We ran PBEsol on HSE06 geometries on Ga on Al's site next to a vacancy of Al in wurtzite AlN (P63mc) (charge -1, spin 1, about C1 symmetry, nucleus: Al with 4 N at 1.87 to 1.90 Å, 1.87 Å from the atom with the most spin) and found that its ²⁷Al C_Q is 3.64 MHz and its local spin population from Voronoi analysis is 0.002 electrons.

When the complex formed by hydrogen in an interstitial position and an aluminum vacancy in theta-alumina (charge -1, spin 1/2, on the Al site with 4 O at a mean 1.77 Å, about Cs symmetry, nucleus: Al with 4 O at 1.75 to 1.80 Å, 3.13 Å from the atom with the most spin, mean of 2 alike) is calculated with HSE06, the ²⁷Al C_Q is 5.79 MHz, the η is 0.43 and the local spin population from Voronoi analysis is -0.001 electrons.